Calculated properties

SiF(CH₃)₃* → Si(CH₃)₃* + F* on Ru(0001) by harmonic transition-state theory on r2SCAN+rVV10//rev-vdW-DF2 (remark: the same calculation in rev-vdW-DF2 missed its lab check on barriers; a lower path, on which other bonds change too, may exist; only an estimate, as no saddle converged) → log₁₀ of the forward rate constant k_f (s⁻¹) at 200 °C 1.4, log₁₀ of the forward rate constant k_f (s⁻¹) at 300 °C 3.3, log₁₀ of the forward rate constant k_f (s⁻¹) at 400 °C 4.6, base-10 logarithm of the per-site reverse rate constant in s⁻¹ at 300 °C and unit coverages 4.9, log10 of the reaction probability per incident gas molecule at 300 °C -7.0
elementary step *AlF → *Al + *F on Rh(111) by harmonic transition-state theory on r2SCAN+rVV10//rev-vdW-DF2 (remark: the same calculation in rev-vdW-DF2 missed its lab check on barriers; the slab's lower magnetic state isn't used) → log₁₀ of the forward rate constant k_f (s⁻¹) at 200 °C -11.5, log₁₀ of the forward rate constant k_f (s⁻¹) at 300 °C -7.3, log₁₀ of the forward rate constant k_f (s⁻¹) at 400 °C -4.3, base-10 logarithm of the per-site reverse rate constant in s⁻¹ at 300 °C and unit coverages 11.1, log10 of the reaction probability per incident gas molecule at 300 °C 0.0
conversion of adsorbed AlH(CH₃)₂F and adsorbed IrF₅ into adsorbed Al(CH₃)₂F and adsorbed IrHF₅ on Al/Ir-terminated IrAl(110) by harmonic transition-state theory on r2SCAN+rVV10//rev-vdW-DF2 (remark: the same calculation in rev-vdW-DF2 missed its lab check on barriers; a bond is so stretched that an adsorbate may be little more than its pieces; only an estimate, as no saddle converged) → log10 of the forward rate constant in s⁻¹ at 200 °C, per site at unit coverages 2.1, log10 of the forward rate constant in s⁻¹ at 300 °C, per site at unit coverages 4.0, log10 of the forward rate constant in s⁻¹ at 400 °C, per site at unit coverages 5.4
reaction Mo(PhEt)2* + O* → Mo(cyclo[C(CHCH3)CHCHCHCHCH])(PhEt)* + OH* on Mo(111), PhEt: ethylbenzene by harmonic transition-state theory on r2SCAN+rVV10//rev-vdW-DF2 (remark: the same calculation in rev-vdW-DF2 missed its lab check on barriers; a lower minimum lies just before the saddle) → log10 of the forward rate constant in s⁻¹ at 200 °C, per site at unit coverages 13.0, log10 of the forward rate constant in s⁻¹ at 300 °C, per site at unit coverages 13.0, log10 of the forward rate constant in s⁻¹ at 400 °C, per site at unit coverages 12.8
IrH(PF₃)₄* → IrH(PF₃)₃* + PF₃* on Si-terminated IrSi(011) (b < a < c) by harmonic transition-state theory on r2SCAN+rVV10//rev-vdW-DF2 (remark: the same calculation in rev-vdW-DF2 missed its lab check on barriers; no saddle, as the path falls straight to the products) → log₁₀ of the forward rate constant k_f (s⁻¹) at 200 °C 9.3, log₁₀ of the forward rate constant k_f (s⁻¹) at 300 °C 9.9, log₁₀ of the forward rate constant k_f (s⁻¹) at 400 °C 10.4, base-10 logarithm of the per-site reverse rate constant in s⁻¹ at 300 °C and unit coverages -10.4, log10 of the reaction probability per incident gas molecule at 300 °C 0.0
SiCl₂N(CH₃)₂(ads) → N(CH₃)₂(ads) + SiCl₂(ads) on C49-TiSi₂(021) (Si termination, a < c < b) by harmonic transition-state theory on r2SCAN+rVV10//rev-vdW-DF2 (remark: the same calculation in rev-vdW-DF2 missed its lab check on barriers; the barrier may be too low, as DFT didn't follow the whole path) → log₁₀ of the forward rate constant k_f (s⁻¹) at 200 °C 9.2, log₁₀ of the forward rate constant k_f (s⁻¹) at 300 °C 9.9, log₁₀ of the forward rate constant k_f (s⁻¹) at 400 °C 10.5, base-10 logarithm of the per-site reverse rate constant in s⁻¹ at 300 °C and unit coverages 5.3
elementary step SiBr₄* → SiBr₃* + Br* on the Si-terminated (210) surface of HfSi (cell with b < c < a) by harmonic transition-state theory on rev-vdW-DF2 (remark: this method missed its lab check on barriers) → log₁₀ of the forward rate constant k_f (s⁻¹) at 200 °C 11.7, log₁₀ of the forward rate constant k_f (s⁻¹) at 300 °C 11.9, log₁₀ of the forward rate constant k_f (s⁻¹) at 400 °C 12.0, base-10 logarithm of the per-site reverse rate constant in s⁻¹ at 300 °C and unit coverages -10.0, log10 of the reaction probability per incident gas molecule at 300 °C 0.0
the reaction MoCl5* + SiH3* → MoCl4* + SiH3Cl* on Si-terminated tetragonal MoSi2(112) by harmonic transition-state theory on RPBE//rev-vdW-DF2 (remark: only an estimate, as no saddle converged; further bonds break past the saddle) → log10 of the forward rate constant in s⁻¹ at 200 °C, per site at unit coverages -4.6, log10 of the forward rate constant in s⁻¹ at 300 °C, per site at unit coverages -1.6, log10 of the forward rate constant in s⁻¹ at 400 °C, per site at unit coverages 0.6, base-10 logarithm of the per-site reverse rate constant in s⁻¹ at 300 °C and unit coverages 1.6